r2SCAN on r2SCAN+rVV10 geometries predicts that a free-standing Hf₀.₅Zr₀.₅O₂ slab (parent phase: polar orthorhombic Pca21, orientation: (011), cation layers: 8) (polar axis c, Hf and Zr in alternate planes, with 1 × (O replaced by NH) on each face per 37 Å² cell, faces named by its polarization as cut) (remark: not checked against measurements; the film left that phase as it relaxed, and what it became depends on the search; rough, as the bare film leaves this phase) has a total-energy change per substitution of NH for O on the bare film, with uptake of NH₃ and release of H₂O (negative when energetically favoured) of 1.232 eV.
r2SCAN+rVV10 predicts that a free-standing ZrO₂ slab (parent phase: polar orthorhombic Pca21, orientation: (001), cation layers: 8) (polar axis [001], 2 H₂O added to each side of the 27 Å² surface cell, positive and negative refer to the as-cut polarization) (remark: this method missed its lab check; the film left that phase as it relaxed, and what it became depends on the search; rough, as the bare film leaves this phase) has an integral adsorption energy per H₂O, starting from the uncovered film (negative for exothermic uptake) of -1.588 eV.
r2SCAN on r2SCAN+rVV10 geometries gives a freestanding HfO₂ membrane with (001) faces and 6 cation layers, derived from the tetragonal P42/nmc polymorph (indexing cell 3.6 Å × 3.6 Å × 5.2 Å, H₂O uptake of 3 per 25 Å² per side) (remark: the same calculation in r2SCAN+rVV10 missed its lab check; the film left that phase as it relaxed, and what it became depends on the search) an integral adsorption energy per H₂O, starting from the uncovered film (negative for exothermic uptake) of -1.215 eV.